- clean TiN(100), reaction [C4H9S]* + SiH2I2 → I* + [C4H9S]SiH2I at a full inhibitor layer of butanethiol (bound by BuSH → C4H9S* + ½ H2; 5.6 per nm²), cell footprint 1.78 nm², gas pressure set to 10 Pa: transition-state theory on rev-vdW-DF2//r2SCAN+rVV10 (remark: not checked against measurements; a higher saddle may lie on the way; an unconfirmed saddle; other bonds change too; the reference layer relaxed to a lower form; with estimated vibrations) Arrhenius activation energy referenced to the adsorbed state at 400 °C 1.94 eV, log10 of the rate constant from the adsorbed state in s⁻¹ at 400 °C -1.1, log10(k_rev/s⁻¹) at 400 °C 1.4, log10 of the probability of reaction per gas-surface collision at 400 °C -17.1
- methylated amorphous SiO2 (a model of SiOCH), with 2.8 Si-CH3 and 1.4 OH per nm², reaction [C4H9O3P]H* + Ru(EtCp)2 → [C4H9O3P]Ru(EtCp)* + EtCpH (Ru(EtCp)2 = bis(ethylcyclopentadienyl)ruthenium) at a full inhibitor layer of butylphosphonic acid (bound by BuPO3H2 + OH* → PC4H10O3* + H2O; 0.7 per nm²), 1.45 nm² cell, gas at 10 Pa: transition-state theory on ωB97M-V//r2SCAN+rVV10 (remark: not checked against measurements; one patch of a glass that a learned potential made; the slab may have a lower form; with estimated vibrations) Arrhenius activation energy referenced to the adsorbed state at 250 °C 2.37 eV, log10 of the rate constant from the adsorbed state in s⁻¹ at 250 °C -9.7, log10(k_rev/s⁻¹) at 250 °C 4.0, E_A (Arrhenius) for volatile product desorption at 250 °C 1.02 eV, log10 k in s⁻¹ for the product desorption step at 250 °C 9.4, log10 of the probability of reaction per gas-surface collision at 250 °C -19.7
- amorphous Si₃N₄ with surface densities of 4.3 NH₂ and 4.3 NH per nm², reaction [C5H7O2]* + MoO2Cl2 → Cl* + [C5H7O2]MoO2Cl at a full inhibitor layer of acetylacetone (enol) (bound by Hacac + NH2* → C5H7O2* + NH3; 3.4 per nm²), cell footprint 1.16 nm², gas pressure set to 10 Pa: transition-state theory on rev-vdW-DF2//r2SCAN+rVV10 (remark: not checked against measurements; a higher saddle may lie on the way; its edge-sharing tetrahedra may be unusually reactive; one patch of a glass that a learned potential made; the slab has a lower form; with estimated vibrations) Arrhenius activation energy referenced to the adsorbed state at 400 °C 3.41 eV, log10 of the rate constant from the adsorbed state in s⁻¹ at 400 °C -12.3, log10(k_rev/s⁻¹) at 400 °C -5.0, log10 of the probability of reaction per gas-surface collision at 400 °C -24.4
- amorphous Al2O3 with 7.2 OH per nm², reaction O-H* + MoOCl4 → O-MoOCl3* + HCl at a full inhibitor layer of acetylacetone (enol) (bound by Hacac + OH* → C5H7O2* + H2O; 3.6 per nm²), 1.11 nm² cell, gas at 10 Pa: transition-state theory on optB88-vdW//r2SCAN+rVV10 (remark: not checked against measurements; from a constrained structure, not a true saddle; one patch of a glass that a learned potential made; the adsorbed precursor is ionized, so this holds only at about one per cell; the slab has a lower form; with estimated vibrations) Arrhenius activation energy referenced to the adsorbed state at 400 °C 1.97 eV, log10 of the rate constant from the adsorbed state in s⁻¹ at 400 °C -2.5
- bare W(110) slab, reaction [C4H10O3Si]H* + MoCl5 → [C4H10O3Si]MoCl4* + HCl at a full inhibitor layer of butyltrihydroxysilane (bound by Si(nBu)(OH)3 → SiC4H11O3* + ½ H2; 5.4 per nm²), less one molecule per cell,, cell footprint 1.48 nm², gas pressure set to 10 Pa: transition-state theory on r2SCAN+rVV10 (remark: not checked against measurements; an unconfirmed saddle; each molecule is taken to wait as the bound ion; the adsorbed precursor is ionized, so this holds only at about one per cell; the reference layer relaxed to a lower form; with estimated vibrations) Arrhenius activation energy referenced to the adsorbed state at 400 °C 1.01 eV, log10(A / s⁻¹) for the reaction from the adsorbed state at 400 °C 11.4, log10 of the rate constant from the adsorbed state in s⁻¹ at 400 °C 3.8
- OH-terminated amorphous TiO₂ (4.1 OH nm⁻²), reaction O-H* + Ru(tmm)(CO)3 → O-Ru(CO)3(tmm·H)* (Ru(tmm)(CO)3 = tricarbonyl(trimethylenemethane)ruthenium) at a full inhibitor layer of acetic acid (bound by AcOH + OH* → C2H3O2* + H2O; 4.1 per nm²), less one molecule per cell,, cell footprint 1.46 nm², gas pressure set to 10 Pa: transition-state theory on HSE06-D3(BJ)//r2SCAN+rVV10 (remark: not checked against measurements; one patch of a glass that a learned potential made; with estimated vibrations) Arrhenius activation energy referenced to the adsorbed state at 250 °C 1.11 eV, log10 of the rate constant from the adsorbed state in s⁻¹ at 250 °C 1.7, log10(k_rev/s⁻¹) at 250 °C 0.9, log10 of the gross forward rate per site in s⁻¹ at 250 °C, not corrected for the reverse reaction -3.8
- bare Pt(111) slab, reaction MoCl5 → MoCl4* + Cl* at a full inhibitor layer of bis(dimethylamino)dimethylsilane (bound by SiMe2(NMe2)2 → SiC6H17N2* + ½ H2; 1.2 per nm²), cell footprint 1.67 nm², gas pressure set to 10 Pa: transition-state theory on optB88-vdW//r2SCAN+rVV10 (remark: not checked against measurements; its electronic state is in doubt; with estimated vibrations) Arrhenius activation energy referenced to the adsorbed state at 400 °C 0.17 eV, log10 of the rate constant from the adsorbed state in s⁻¹ at 400 °C 12.0, log10(k_rev/s⁻¹) at 400 °C 11.4, log10 of the gross forward rate per site in s⁻¹ at 400 °C, not corrected for the reverse reaction 4.1
- OH-terminated amorphous HfO₂ (6.7 OH nm⁻²), reaction O-H* + HfCl4 → O-HfCl3* + HCl at a full inhibitor layer of aniline (bound by aniline + OH* → C6H6N* + H2O; 4.2 per nm²), less one molecule per cell,, cell footprint 1.19 nm², gas pressure set to 10 Pa: transition-state theory on HSE06-D3(BJ)//r2SCAN+rVV10 (remark: not checked against measurements; from a constrained structure, not a true saddle; one patch of a glass that a learned potential made; the top may be a constrained point on the way into the layer; with estimated vibrations) Arrhenius activation energy referenced to the adsorbed state at 250 °C 0.41 eV, log10 of the rate constant from the adsorbed state in s⁻¹ at 250 °C 9.5, log10 of the probability of reaction per gas-surface collision at 250 °C -0.8
- bare Mo(110) slab, reaction Mo(cht)(CO)3 → Mo(cht)(CO)2* + CO* (Mo(cht)(CO)3 = tricarbonyl(cycloheptatriene)molybdenum) at a full inhibitor layer of aniline (bound by aniline → C6H6N* + ½ H2; 2.6 per nm²), cell footprint 1.54 nm², gas pressure set to 10 Pa: transition-state theory on rev-vdW-DF2//r2SCAN+rVV10 (remark: not checked against measurements; a higher saddle may lie on the way; from a constrained structure, not a true saddle; its electronic state is in doubt; with estimated vibrations) Arrhenius activation energy referenced to the adsorbed state at 250 °C 1.86 eV, log10 of the rate constant from the adsorbed state in s⁻¹ at 250 °C -8.2
- hydroxylated monoclinic ZrO₂(1̄11) with 4.5 bridging OH nm⁻², reaction Ru(tmm)(CO)3 → Ru(tmm)(CO)2* + CO (Ru(tmm)(CO)3 = tricarbonyl(trimethylenemethane)ruthenium) at a full inhibitor layer of bis(dimethylamino)dimethylsilane (bound by SiMe2(NMe2)2 + H* → SiC4H12N* + C2H7N; 2.3 per nm²), less one molecule per cell,, cell footprint 1.33 nm², gas pressure set to 10 Pa: transition-state theory on ωB97M-V//r2SCAN+rVV10 (remark: not checked against measurements; an unconfirmed saddle; with estimated vibrations) Arrhenius activation energy referenced to the adsorbed state at 250 °C 1.56 eV, log10 of the rate constant from the adsorbed state in s⁻¹ at 250 °C -2.0, log10(k_rev/s⁻¹) at 250 °C 7.3, log10 of the probability of reaction per gas-surface collision at 250 °C -9.1
- bare Ru(0001) slab, reaction Ru(EtCp)(dmpd) → C14H19Ru* + H* (by C-H scission; Ru(EtCp)(dmpd) = (2,4-dimethylpentadienyl)(ethylcyclopentadienyl)ruthenium) at a full inhibitor layer of bis(dimethylamino)dimethylsilane (bound by SiMe2(NMe2)2 → SiC6H17N2* + ½ H2; 1.9 per nm²), cell footprint 1.57 nm², gas pressure set to 10 Pa: transition-state theory on r2SCAN+rVV10 (remark: not checked against measurements; an unconfirmed saddle; the inhibitors move aside, over an unknown barrier; with estimated vibrations) Arrhenius activation energy referenced to the adsorbed state at 250 °C 0.88 eV, log10(A / s⁻¹) for the reaction from the adsorbed state at 250 °C 14.0, log10 of the rate constant from the adsorbed state in s⁻¹ at 250 °C 5.5, log10(k_rev/s⁻¹) at 250 °C 6.1, log10 of the probability of reaction per gas-surface collision at 250 °C -6.6
- bare Cu(111), reaction C2H3O2* + H2O → AcOH + OH* at a full inhibitor layer of acetic acid (bound by AcOH → C2H3O2* + ½ H2; 6.7 per nm²), 1.48 nm² cell, gas at 10 Pa: transition-state theory on r2SCAN+rVV10 (remark: this method missed its lab check on layers' densities and losses; includes a rearrangement of the surface; other bonds change too) Arrhenius activation energy referenced to the adsorbed state at 250 °C 0.38 eV, log10(A / s⁻¹) for the reaction from the adsorbed state at 250 °C 12.7, log10 of the rate constant from the adsorbed state in s⁻¹ at 250 °C 9.0